Computed values

compound  symmetry  case  theory  remark  result
Sn:HfO2, tetragonal P42/nmc, 3.12% cation-site substitution with 1.56% O-site vacancies that are not charge-compensated  -  no applied stress, one SQS realization with cell contents Hf31SnO63  r2SCAN+rVV10  -  cell volume normalized per cation site 33.08 Å³
isolated MgO(110) slab of 10 cation planes built from the B1 (Fm-3m) phase  -  2 by 2 cell, each surface having taken up 1 NH3 for every 50 Å²  r2SCAN+rVV10  not checked against measurements; sensitive to the arrangement of H; the k-mesh can miss a band edge  χ (bulk CBM, two-surface average) 0.01 eV
HfZrO4  Pc  interstitial N, polar orthorhombic phase, Hf and Zr in alternate (001) planes, charge -2, spin 1/2, about C1 symmetry, nucleus: O with 1 Zr at 2.05 Å and 2 Hf at 2.06 to 2.19 Å, 2.44 Å from the atom with the most spin  HSE06 hybrid DFT  this charge is never the stable one  isotropic hyperfine parameter a for ¹⁷O -19.2 MHz; anisotropic ¹⁷O hyperfine coupling constant b (A∥ = a + 2b) -7.04 MHz; ¹⁷O quadrupole coupling constant 1.23 MHz; electric field gradient asymmetry parameter 0.19; net spin within the atom's Voronoi cell 0.042 electrons; s-orbital spin population in the atom's PAW sphere 0.002 electrons
the gas-phase ion-pair formation e⁻ + GaHFCl → GaFCl⁺ + H⁻ + e⁻  -  -  r2SCAN-D4//ωB97X-D3(BJ)  not checked against measurements  Eth (thermochemical, 0 K) 11.31 eV
wurtzite Al0.75Sc0.25N with Mg on 2.08% of the cation sites and Si on 2.08% of the cation sites  -  stress-free, one quasi-random Al34Sc12SiMgN48 cell, single domain  r2SCAN+rVV10  not checked against measurements  piezoelectric coefficient e33 2.17 C/m2; piezoelectric coefficient e31 -0.70 C/m2; piezoelectric coefficient e15 -0.28 C/m2; e31,f piezoelectric coefficient of a substrate-clamped film -1.81 C/m2
near-interface V_O, SiO2 on Si-strained Si0.75Ge0.25(001)  -  0.3 Å into the Si0.75Ge0.25 from interface 1, at a site bonded to 2 Si, Fermi level at the VBM of Si0.75Ge0.25, against O2 molecules  HSE06 hybrid DFT  one site in one model; not checked against measurements  E_form(q = 0) 4.99 eV
a-SiO2 with a surface OH coverage of 4.1 per nm²  -  reaction [C4H10O3P]* + Mo(CO)6 → [C4H10O3P]Mo(CO)5* + CO at a full inhibitor layer of butylphosphonic acid (bound by BuPO3H2 + OH* → PC4H10O3* + H2O; 3.4 per nm²), less one molecule per cell,, at a gas pressure of 10 Pa, in a 1.45 nm² simulation cell  transition-state theory on ωB97M-V//r2SCAN+rVV10  not checked against measurements; one patch of a glass that a learned potential made; the separated products may be too high; the slab has a lower form; with estimated vibrations  activation energy from the local Arrhenius slope for gaseous product desorption at 250 °C 0.10 eV; common logarithm of k_des in s⁻¹ for the volatile product at 250 °C 12.6
splitting of CHNH* into CH* and NH* on the NiSi2(111) surface with silicon as the outermost layer  -  -  rev-vdW-DF2  the surface itself rearranges  C-N bond length in the transition state (breaking bond) 2.25 angstrom; magnitude of the TS imaginary frequency with the slab atoms held fixed 397 cm^-1; q_ads(TS), net Bader charge -2.19 e; ZPVE correction to the forward barrier height -0.09 eV